Calculated properties

| compound | case | theory | remark | lower limit of log10 of the uptake rate on Cu(111) over that on SiO2 (350 °C) | upper limit of log10 of the uptake rate on Cu(111) over that on SiO2 (350 °C) |
|---|---|---|---|---|---|
| bare Cu(111) versus amorphous SiO2 with 4.1 OH per nm² | initial uptake of isopropoxodimethylaluminium after the inhibitor bis(dimethylamino)dimethylsilane (100 Pa; a layer with a one-molecule gap in each cell wherever it stays), precursor at 10 Pa | transition-state theory on optB88-vdW//r²SCAN+rVV10 (no better than guessing on published processes) | r2SCAN+rVV10 missed its lab check on sticking probabilities; first steps on ideal surfaces, not a film's selectivity; one patch of a glass that a learned potential made; the limits are for a further step that takes 1 s or no time; the reference surface relaxed to a lower form; the slab has a lower form; this approach missed its lab check on selectivity; uptake on Cu(111) may be too high; uptake on SiO2 may be too high | -1.1 | 0.0 |